Formula, Space group, System, Functional, Remark, Result, expt.
Ge2 Ir1, #225, -, PBEsol, -, formation enthalpy -0.26 eV per atom, -
Heusler FeCo2Ge, #225, "Pt_Ge, 1-in-8 replacement", r2SCAN+rVV10, -, electronic DOS in a window of about ±0.4 eV centered on the Fermi energy 0.342 states/eV per atom; spin polarization near E_F 0.32 %; net spin magnetization integrated over the cell 46.61 μB; maximum atom-resolved spin moment 3.101 μB, -
L12 TiIr3, -, "Rh_Ti, 1-in-8 replacement", LDA, -, electronic DOS in a window of about ±0.4 eV centered on the Fermi energy 0.762 states/eV per atom, -
Ce2O2S, P-3m1, -, PBEsol, doubtful, electronic DOS in a window of about ±0.2 eV centered on the Fermi energy 2.107 states/eV per atom, -
Ag1 O6 V2, #2, -, PBEsol+U, -, net spin moment 0.11 μB/atom, -
Ti2CoZn, P4/mmm, -, SOGGA, -, electronic DOS in a window of about ±0.2 eV centered on the Fermi energy 0.936 states/eV per atom; Fermi velocity averaged over the Fermi surface 2.547 10⁵ m/s, -
Ba1 C1 F1, #12, "P_C, 1-in-8 replacement", r2SCAN+D4, -, calculated widest DOS gap near the Fermi level E_F 1.977 eV; calculated E_LUMO − E_HOMO 0.118 eV, -
YVO4, I41/amd, "Cr substituting for Y, 1 in 8", r2SCANh, -, calculated widest DOS gap near the Fermi level E_F 3.747 eV; calculated E_LUMO − E_HOMO 3.747 eV; net spin magnetization integrated over the cell 3 μB; maximum atom-resolved spin moment 2.628 μB, "undoped YVO4 (I41/amd): band gap = 3.7 eV (phosphor host, Eu activated)"
(100)-oriented In1 Pt4 surface, #87, 6.3 Å thick layer, HSE06, doubtful, electronic DOS in a window of about ±0.2 eV centered on the Fermi energy 0.616 states/eV per atom, -
LiCNS, Pnma, "neutral C-on-S antisite, 32-atom cell, from the pure elements", PBEsol+D3(BJ), doubtful: it includes the strain energy of another functional's geometry, defect formation energy 5.05 eV, -
CsCl-type YbZn, -, "Au_Zn, 1-in-16 replacement", PBEsol, doubtful, electronic DOS in a window of about ±0.4 eV centered on the Fermi energy 4.747 states/eV per atom, -
NbFeS5, P21/m, -, PBEsol+DMFT, doubtful: the cell's symmetry or starting geometry may have kept it from a lower structure, largest paramagnetic-state d-shell local moment at long times 0.776 μB; largest instantaneous d-electron local moment 1.850 μB; QP mass enhancement 1.756, -
Ni1 Rh5 S8, #119, -, r2SCAN, -, lattice parameter a 6.889 Å; c-axis lattice parameter 9.742 Å, -
(101)-oriented Co2 Nd1 P2 surface, #139, 7.1 Å thick layer, BEEF-vdW, -, WF 4.63 eV, -
(11-20)-oriented Gd1 K1 S2 surface, #166, 6.1 Å thick layer, HSE06, -, CBM depth below vacuum 2.20 eV, -
chalcopyrite copper aluminum diselenide, -, "Te_Al, doped with 10% tellurium", HISS, doubtful, calculated widest DOS gap near the Fermi level E_F 1.216 eV, "undoped CuAlSe2 (chalcopyrite, I-42d): band gap = 2.7 eV (298 K)"
(10-10)-oriented Cu3 Pt3 Ti2 surface, #155, 10.1 Å thick layer, r2SCAN+rVV10, -, WF 4.51 eV, -
(010)-oriented C4 Hf1 Mo1 Ta2 surface, #12, 4.7 Å thick layer, PET-OMAD-S (machine-learned potential), -, surface formation energy 3.39 J m⁻², -
beta-Y2Si2O7, C2/m, "Ru substituting for Si, 16.7% Ru", LDA, -, calculated E_LUMO − E_HOMO 1.061 eV, -
Fe1 Ga1 Pt2, #139, "Ga_Pt (q = 0), 32 atoms per supercell, pure elements as reference", PBEsol, -, defect formation energy 0.95 eV, -
rhombohedral vanadium(III) oxide, -, "Mg_V, doped with 6.25% magnesium", HSEsol, -, electronic DOS in a window of about ±0.4 eV centered on the Fermi energy 0.138 states/eV per atom; spin polarization near E_F 100 %; net spin magnetization integrated over the cell 29 μB; maximum atom-resolved spin moment 1.638 μB, -
(11-20)-oriented Cd1 In1 P1 S1 surface, #160, 6.2 Å thick layer, r2SCAN, -, CBM depth below vacuum 4.03 eV, -
stannite Cu2CdSnSe4, I-42m, "Co substituting for Cu, 1 in 8", r2SCAN+rVV10, -, substitution energy 0.69 eV, -
(100)-oriented TlSe-type InGaSe2 surface, -, 8.1 Å thick layer, r2SCAN, -, surface formation energy 0.13 J m⁻², -